Formula  System  Functional  Remark  Result
amorphous SiO2 surface with 4.1 OH groups per nm²  band of the antisymmetric Si-O stretch of O bonded to two Si (mixed with the bend of OH bonded to Si; one mode per cell) at the reacting site before the step O-H* + O-SiMe2(NMe2)* → (O)2SiMe2* + HNMe2 (earlier: SiMe2(NMe2)2 binds at O-H and loses NMe2 as HNMe2), 1.5 nm² cell  r2SCAN+rVV10  one small patch, and a learned potential made the glass  average bond length for the stretching mode 1.635 angstrom; longitudinal Cartesian force constant between the bonded atoms 23.4 eV/Å²; fraction of the band's vibrational character from the assigned motion 56 %
hydroxylated monoclinic HfO2(-111), with 2.3 terminal OH and 2.3 bridging OH per nm²  band of the C-C stretch of CH bonded to two C (mixed with the bend of CH bonded to two C; the highest in wavenumber of 3 such; 2 modes per cell) at the reacting site after the step OH* + aniline → NHPh* + H2O, 1.3 nm² cell  DFT (PBEsol)  the product may have lower forms  average bond length for the stretching mode 1.398 angstrom
H-covered Si(110)  band of the Si-H stretch of SiH bonded to Ge and two Si (one mode per cell) at the reacting site after the step H* + H* → H2(g) (at two bonded surface atoms (Ge-H and Ge-H)), 1.3 nm² cell  rev-vdW-DF2  the product may have lower forms  average bond length for the stretching mode 1.511 angstrom
(10-10) surface of AlN with one NH2 group bonded to each outermost aluminum and one hydrogen atom to each outermost nitrogen  band of the antisymmetric N-H stretch of weakly hydrogen-bonded NH2 bonded to Al (2 modes per cell) at the reacting site before the step N-H* + SiMe3(NMe2) → N-SiMe3* + HNMe2, 0.9 nm² cell  rev-vdW-DF2  -  average bond length for the stretching mode 1.023 angstrom
hydroxylated α-Al2O3(0001) slab bearing 15.3 bridging OH per square nanometer of surface  band of the symmetric C-H stretch of CH3 bonded to C (2 modes per cell) at the reacting site after the step O-H* + Hf(MeCp)2Me(OMe) → O-Hf(MeCp)2(OMe)* + CH4, 1.4 nm² cell  rev-vdW-DF2  the product may have lower forms  average bond length for the stretching mode 1.104 angstrom
β-Si3N4(0001) with surface densities of 6.0 nm⁻² for NH2 and 6.0 nm⁻² for NH  band of the antisymmetric C-H stretch of CH3 bonded to Si (2 modes per cell) at the reacting site after the step N-H* + SiMe2(NMe2)2 → N-SiMe(NMe2)2* + CH4, 1.5 nm² cell  rev-vdW-DF2  the product may have lower forms  average bond length for the stretching mode 1.103 angstrom
(2×1)-reconstructed Si0.5Ge0.5(100) surface with each dimer atom capped by a single H  band of the antisymmetric Mo-O stretch of O bonded to Mo (one mode per cell) at the reacting site after the step Si-H* + MoO2Cl2 → Si-MoO2Cl* + HCl, 1.2 nm² cell  rev-vdW-DF2  one random arrangement of the alloy; the product may have lower forms  average bond length for the stretching mode 1.702 angstrom
otherwise H-covered Ge(110)  band of the Ge-H stretch of GeH bonded to three Ge (3 modes per cell) at the reacting site after the step Si2H6(g) → Si2H5* + H* (at two bonded surface atoms (bare Ge and bare Ge)), 1.4 nm² cell  r2SCAN+rVV10  the product may have lower forms  average bond length for the stretching mode 1.543 angstrom; longitudinal Cartesian force constant between the bonded atoms 14.7 eV/Å²